Calculated properties

formula  symmetry  functional  result
Rh$_{3}$Bi$_{4}$ (20-1) surface  C2/m  r2SCAN  vacuum work function 4.0 eV
K3WO5  C2/c  r2SCAN+U  E$_{form}$ -2.0 eV/atom